Calculated properties

| crystal | symmetry | system | functional | remark | result | measured |
|---|---|---|---|---|---|---|
| monoclinic ordered ZnSe₀.₅Te₀.₅ | Cm | - | DFT-PBEsol | - | harmonic average of the effective mass of holes over crystal directions 0.206 m₀; modulus of rigidity (Hill average) 25.24 GPa; modulus of elasticity (Hill average) 65.80 GPa; maximum zone-centre vibrational frequency of the computational cell 216.4 cm^-1; ν (Hill average) 0.304; speed of sound (longitudinal, polycrystalline) 4.007 km s⁻¹ | - |
| monoclinic dibarium silicate | P2₁/m | - | LAK | doubtful | harmonic average of the effective mass of holes over crystal directions 6.314 m₀ | - |
| ordered GaSe₀.₅S₀.₅ | - | two-dimensional structure | DFT-PBEsol | - | harmonic average of the effective mass of holes over crystal directions 3.158 m₀ | - |
| orthorhombic carbon dioxide | Cmce | under 2 GPa pressure | rVV10 | - | harmonic average of the effective mass of holes over crystal directions 2.375 m₀ | - |
| InGaS3 | Cmc21 | +2.4% biaxial strain in the (010) plane | PBEsol+D3 | doubtful | harmonic average of the effective mass of holes over crystal directions 0.777 m₀ | - |
| triclinic C₂₀H₁₉NO₄ | P1̄ | -1.2% equibiaxial strain in (010) | HSE06+D3(BJ) | doubtful | harmonic average of the effective mass of holes over crystal directions 3.992 m₀ | - |
| triclinic C₁₄H₁₂Br₄ | P1̄ | under 0.5 GPa pressure | DFT (LDA) | doubtful | harmonic average of the effective mass of holes over crystal directions 1.855 m₀ | - |
| rhombohedral Zn₃BeTe₃S | R3m | - | DFT-r2SCAN | - | harmonic average of the effective mass of holes over crystal directions 0.339 m₀ | - |
| orthorhombic CaLi₂PH | Cmcm | keeping the Li₂SrPH lattice | DFT-r2SCAN | doubtful | harmonic average of the effective mass of holes over crystal directions 0.481 m₀ | - |
| trigonal carborundum | P3m1 | [112̄0]–[0001] shear strain: +0.75% | GFN1-xTB (tight binding) | - | harmonic average of the effective mass of holes over crystal directions 0.939 m₀; total energy per atom referenced to zero strain 0.230 meV/atom; stress in shear 0.865 GPa | unstrained SiC (α, hexagonal, P63mc): hole mass = 1 m_e |
| AsOF | Cc | at 2 GPa | HSE06+D3 | doubtful: two programs disagree under rVV10 | harmonic average of the effective mass of holes over crystal directions 1.575 m₀ | - |
| WMo3S6Se2 | Imm2 | +3.6% shear strain between [001] and [100] | GFN1-xTB (tight binding) | doubtful: it relaxed to a cell whose proportions differ from the given one's by over 8% | harmonic average of the effective mass of holes over crystal directions 1.231 m₀; total energy per atom referenced to zero strain 4.396 meV/atom; stress in shear 2.169 GPa | - |
| In2Al3NP4 | R3m | - | TASK | - | harmonic average of the effective mass of holes over crystal directions 0.342 m₀ | - |
| Ca2Al2Se5 | P-3m1 | - | PBEsol+D3(BJ) | - | harmonic average of the effective mass of holes over crystal directions 0.520 m₀ | - |
| triclinic C₁₆H₂₂N₂O₄S | P1 | - | PBEsol+D3 | - | harmonic average of the effective mass of holes over crystal directions 2.437 m₀ | - |
| monoclinic C₈H₁₈N₂Se₄ | C2/m | - | rVV10 | doubtful | harmonic average of the effective mass of holes over crystal directions 2.383 m₀ | - |
| hexagonal PtMgO₃ | P6₃22 | - | DFT-r2SCAN | doubtful | harmonic average of the effective mass of holes over crystal directions 2.700 m₀ | - |
| monoclinic AlNbO4 | C2/m | +1.6% uniaxial strain along [010], other dimensions held | DFT-r2SCAN | doubtful | harmonic average of the effective mass of holes over crystal directions 3.066 m₀ | - |
| tetragonal ZrAg₂MgSe₄ | I4̄ | +3.6% (001) biaxial strain, out-of-plane dimension fixed | AM05 | - | harmonic average of the effective mass of holes over crystal directions 1.146 m₀ | - |
| triclinic SnPbS₂ | P1̄ | - | r2SCAN+rVV10 | - | harmonic average of the effective mass of holes over crystal directions 0.229 m₀ | - |
| tetragonal Hf₃Ca₄O₁₀ | I4/mmm | keeping the Sr₄Hf₃O₁₀ lattice | MGGAC | - | harmonic average of the effective mass of holes over crystal directions 1.450 m₀ | - |
| rhombohedral AgCa₂LiCl₆ | R3 | under 2 GPa pressure | DFT-PBEsol | doubtful | harmonic average of the effective mass of holes over crystal directions 3.372 m₀ | - |
| orthorhombic Ga₂Ba₂O₅ | Imma | - | DFT (LDA) | doubtful | harmonic average of the effective mass of holes over crystal directions 1.871 m₀ | - |
| tetragonal Ta₂LuYO₈ | I4̄ | - | DFT-r2SCAN | - | harmonic average of the effective mass of holes over crystal directions 2.042 m₀ | - |
| orthorhombic C₂Cl₃N | Cmc2₁ | under 3 GPa pressure | r2SCAN+D3(BJ) | - | harmonic average of the effective mass of holes over crystal directions 1.732 m₀ | - |
| triclinic C₄H₈N₁₀O₈ | P1̄ | +1.6% equibiaxial strain in (010) | r2SCAN+D3(BJ) | doubtful | harmonic average of the effective mass of holes over crystal directions 8.879 m₀ | - |
| cubic SnBa₆O₈ | Fm3̄m | - | DFT-r2SCAN | doubtful | harmonic average of the effective mass of holes over crystal directions 1.116 m₀ | - |
| SiO2 | Cc | +1.5% biaxial strain in the (001) plane | DFT-HSE06 | doubtful | harmonic average of the effective mass of holes over crystal directions 2.425 m₀ | - |
| CsNa2TaSe3O | Cm | - | mTASK | - | harmonic average of the effective mass of holes over crystal directions 1.553 m₀ | - |
| CaH2F4 | Fddd | - | DFT-r2SCAN | - | harmonic average of the effective mass of holes over crystal directions 4.815 m₀; modulus of rigidity (Hill average) 25.47 GPa; modulus of elasticity (Hill average) 67.31 GPa; ν (Hill average) 0.321; speed of sound (longitudinal, polycrystalline) 6.029 km s⁻¹ | - |
| triclinic C₆H₉N₅Pd | P1̄ | under 8 GPa pressure | DFT (LDA) | doubtful | harmonic average of the effective mass of holes over crystal directions 1.980 m₀ | - |
| C2H4O2SSe | Pc | at 4.5 GPa | TM | - | harmonic average of the effective mass of holes over crystal directions 1.224 m₀ | - |